Task: estimate the MACE-MPA-0 (machine-learned potential) result for Cr1 Fe2 Ti1 (space group P4/mmm).
Answer: stiffness matrix element C44 96.79 GPa, Poisson's ratio (Voigt–Reuss–Hill average) 0.271, longitudinal wave velocity of the polycrystalline aggregate 5.878 km s⁻¹, polycrystalline shear wave velocity 3.292 km s⁻¹ and θ<sub>D</sub> from the mean sound velocity 472.8 K

Task: estimate the PET-MAD-S 1.6 (machine-learned potential) result for Ti1 Zn1 Zr2 (space group P4<sub>2</sub>/mmc).
Answer: stiffness matrix element C44 32.69 GPa, Poisson's ratio (Voigt–Reuss–Hill average) 0.310, longitudinal wave velocity of the polycrystalline aggregate 4.791 km s⁻¹, polycrystalline shear wave velocity 2.514 km s⁻¹ and θ<sub>D</sub> from the mean sound velocity 312.3 K

Task: estimate the PET-OMAD-S (machine-learned potential) result for In1 P1 Si1 (space group R3m).
Answer: stiffness matrix element C44 30.45 GPa, Poisson's ratio (Voigt–Reuss–Hill average) 0.287, Vickers hardness H<sub>V</sub> from an empirical formula 5.247 GPa, longitudinal wave velocity of the polycrystalline aggregate 5.326 km s⁻¹, polycrystalline shear wave velocity 2.911 km s⁻¹ and θ<sub>D</sub> from the mean sound velocity 337.6 K

Q: What does MACE-MPA-0 (machine-learned potential) give for Al2 Ge1 O6 Zr1 (space group P-3m1) (remark: doubtful: it relaxed to a cell whose proportions differ from the given one's by over 8%)?
A: The stiffness matrix element C44 is 90.91 GPa, the Poisson's ratio (Voigt–Reuss–Hill average) is 0.327, the longitudinal wave velocity of the polycrystalline aggregate is 7.158 km s⁻¹, the polycrystalline shear wave velocity is 3.630 km s⁻¹ and the θ<sub>D</sub> from the mean sound velocity is 543.8 K.

Q: What does PET-OMAD-S (machine-learned potential) give for RhPtCu4 (space group P4/mmm)?
A: The stiffness matrix element C44 is 108.0 GPa, the Poisson's ratio (Voigt–Reuss–Hill average) is 0.382, the longitudinal wave velocity of the polycrystalline aggregate is 4.373 km s⁻¹, the polycrystalline shear wave velocity is 1.911 km s⁻¹ and the θ<sub>D</sub> from the mean sound velocity is 277.8 K.

Task: estimate the PET-MAD-S 1.6 (machine-learned potential) result for As4 B2 In3 Sb1 (space group R3m).
Answer: stiffness matrix element C44 21.86 GPa, Poisson's ratio (Voigt–Reuss–Hill average) 0.333, Vickers hardness H<sub>V</sub> from an empirical formula 3.620 GPa, longitudinal wave velocity of the polycrystalline aggregate 4.119 km s⁻¹, polycrystalline shear wave velocity 2.061 km s⁻¹ and θ<sub>D</sub> from the mean sound velocity 241.4 K

Task: estimate the PET-OMat-S (machine-learned potential) result for Ge1 Hg2 P4 Pb1 (space group I-4).
Answer: stiffness matrix element C44 36.26 GPa, Poisson's ratio (Voigt–Reuss–Hill average) 0.296, longitudinal wave velocity of the polycrystalline aggregate 3.724 km s⁻¹, polycrystalline shear wave velocity 2.003 km s⁻¹ and θ<sub>D</sub> from the mean sound velocity 226.1 K

Q: What does PET-OMAD-S (machine-learned potential) give for MgZn4Te5 (space group I-4)?
A: The stiffness matrix element C44 is 27.57 GPa, the Poisson's ratio (Voigt–Reuss–Hill average) is 0.306, the longitudinal wave velocity of the polycrystalline aggregate is 3.707 km s⁻¹, the polycrystalline shear wave velocity is 1.960 km s⁻¹ and the θ<sub>D</sub> from the mean sound velocity is 212.2 K.

Q: What does SevenNet-0 (machine-learned potential) give for RbGaC2O6 (space group R-3)?
A: The stiffness matrix element C44 is 12.88 GPa, the Poisson's ratio (Voigt–Reuss–Hill average) is 0.275, the longitudinal wave velocity of the polycrystalline aggregate is 4.729 km s⁻¹, the polycrystalline shear wave velocity is 2.635 km s⁻¹ and the θ<sub>D</sub> from the mean sound velocity is 367.6 K.

Q: What does PET-OMAD-S (machine-learned potential) give for SrMg4Ge3 (space group P4/mmm)?
A: The stiffness matrix element C44 is 32.05 GPa, the Poisson's ratio (Voigt–Reuss–Hill average) is 0.224, the longitudinal wave velocity of the polycrystalline aggregate is 4.893 km s⁻¹, the polycrystalline shear wave velocity is 2.918 km s⁻¹ and the θ<sub>D</sub> from the mean sound velocity is 341.5 K.

Q: What does PET-OMat-S (machine-learned potential) give for Ca1 Co1 Ir1 Si2 (space group I-4m2)?
A: The stiffness matrix element C44 is 81.27 GPa, the Poisson's ratio (Voigt–Reuss–Hill average) is 0.236, the longitudinal wave velocity of the polycrystalline aggregate is 5.716 km s⁻¹, the polycrystalline shear wave velocity is 3.361 km s⁻¹ and the θ<sub>D</sub> from the mean sound velocity is 439.5 K.

Task: estimate the PBEsol result for B1 Y5 (space group R-3m).
Answer: stiffness matrix element C44 19.55 GPa, Poisson's ratio (Voigt–Reuss–Hill average) 0.361, longitudinal wave velocity of the polycrystalline aggregate 3.619 km s⁻¹, polycrystalline shear wave velocity 1.689 km s⁻¹ and θ<sub>D</sub> from the mean sound velocity 188.0 K

Task: estimate the SevenNet-l3i5 (machine-learned potential) result for Ni2 Si3 V1 (space group P-4m2).
Answer: stiffness matrix element C44 51.86 GPa, Poisson's ratio (Voigt–Reuss–Hill average) 0.392, longitudinal wave velocity of the polycrystalline aggregate 6.681 km s⁻¹, polycrystalline shear wave velocity 2.811 km s⁻¹ and θ<sub>D</sub> from the mean sound velocity 399.6 K

Task: estimate the PET-OMat-S (machine-learned potential) result for Cr2 La2 O3 Te2 (space group I4/mmm) (remark: not the ground state).
Answer: stiffness matrix element C44 8.49 GPa, Poisson's ratio (Voigt–Reuss–Hill average) 0.357, longitudinal wave velocity of the polycrystalline aggregate 4.001 km s⁻¹, polycrystalline shear wave velocity 1.889 km s⁻¹ and θ<sub>D</sub> from the mean sound velocity 230.7 K

Task: estimate the r2SCAN result for tetragonal zircon BiVO<sub>4</sub>.
Answer: stiffness matrix element C44 36.98 GPa, Poisson's ratio (Voigt–Reuss–Hill average) 0.364, longitudinal wave velocity of the polycrystalline aggregate 5.308 km s⁻¹, polycrystalline shear wave velocity 2.457 km s⁻¹ and θ<sub>D</sub> from the mean sound velocity 339.0 K

Q: What does PET-OMAD-S (machine-learned potential) give for As3 Ga1 In4 Sb2 (space group R3m)?
A: The stiffness matrix element C44 is 20.09 GPa, the Poisson's ratio (Voigt–Reuss–Hill average) is 0.296, the Vickers hardness H<sub>V</sub> from an empirical formula is 3.333 GPa, the longitudinal wave velocity of the polycrystalline aggregate is 3.693 km s⁻¹, the polycrystalline shear wave velocity is 1.988 km s⁻¹ and the θ<sub>D</sub> from the mean sound velocity is 213.5 K.

Task: estimate the PBEsol result for Ti2NbPt (space group Fm-3m).
Answer: stiffness matrix element C44 65.06 GPa, ħω_p (directional average) 4.484 eV, direction-averaged ρλ 9.917 10⁻¹⁶ Ω m², Poisson's ratio (Voigt–Reuss–Hill average) 0.324, longitudinal wave velocity of the polycrystalline aggregate 5.283 km s⁻¹ and polycrystalline shear wave velocity 2.694 km s⁻¹

Q: What does PET-OMat-S (machine-learned potential) give for SrLa2Se3 (space group P-3m1)?
A: The stiffness matrix element C44 is 45.50 GPa, the Poisson's ratio (Voigt–Reuss–Hill average) is 0.279, the longitudinal wave velocity of the polycrystalline aggregate is 4.027 km s⁻¹, the polycrystalline shear wave velocity is 2.230 km s⁻¹ and the θ<sub>D</sub> from the mean sound velocity is 239.9 K.

Q: What does PET-OMat-S (machine-learned potential) give for TiNb2N (space group P4/nmm)?
A: The stiffness matrix element C44 is 36.96 GPa, the Poisson's ratio (Voigt–Reuss–Hill average) is 0.385, the longitudinal wave velocity of the polycrystalline aggregate is 5.961 km s⁻¹, the polycrystalline shear wave velocity is 2.574 km s⁻¹ and the θ<sub>D</sub> from the mean sound velocity is 356.4 K.

Task: estimate the HSE06 result for Ga1 O2 Te1 Y1 (space group P4mm).
Answer: stiffness matrix element C44 31.89 GPa, Poisson's ratio (Voigt–Reuss–Hill average) 0.287, longitudinal wave velocity of the polycrystalline aggregate 5.306 km s⁻¹, polycrystalline shear wave velocity 2.902 km s⁻¹ and θ<sub>D</sub> from the mean sound velocity 367.4 K

Task: estimate the EAM (force field) result for Pt5 W1 (space group R32).
Answer: stiffness matrix element C44 27.93 GPa, Poisson's ratio (Voigt–Reuss–Hill average) 0.411, longitudinal wave velocity of the polycrystalline aggregate 3.745 km s⁻¹, polycrystalline shear wave velocity 1.458 km s⁻¹ and θ<sub>D</sub> from the mean sound velocity 196.6 K

Task: estimate the PET-MAD-S 1.6 (machine-learned potential) result for As2 Cs1 Mg2 Rb1 (space group P4mm).
Answer: stiffness matrix element C44 12.55 GPa, Poisson's ratio (Voigt–Reuss–Hill average) 0.200, longitudinal wave velocity of the polycrystalline aggregate 3.404 km s⁻¹, polycrystalline shear wave velocity 2.085 km s⁻¹ and θ<sub>D</sub> from the mean sound velocity 220.8 K

Task: estimate the MACE-MPA-0 (machine-learned potential) result for BaSr2Lu4O9 (space group R3).
Answer: stiffness matrix element C44 46.25 GPa, ω<sub>max</sub>(Γ) of the simulation cell 670.2 cm-1, energy relative to the composition-weighted average of Ba<sub>3</sub>Lu<sub>4</sub>O<sub>9</sub> and Sr<sub>3</sub>Lu<sub>4</sub>O<sub>9</sub> in their R3 forms -12.09 meV per atom, Poisson's ratio (Voigt–Reuss–Hill average) 0.282, longitudinal wave velocity of the polycrystalline aggregate 5.057 km s⁻¹ and polycrystalline shear wave velocity 2.789 km s⁻¹

Task: estimate the PET-OMat-S (machine-learned potential) result for Au2 Lu1 Rh1 (space group P4/mmm).
Answer: stiffness matrix element C44 74.80 GPa, Poisson's ratio (Voigt–Reuss–Hill average) 0.331, longitudinal wave velocity of the polycrystalline aggregate 3.636 km s⁻¹, polycrystalline shear wave velocity 1.826 km s⁻¹ and θ<sub>D</sub> from the mean sound velocity 233.7 K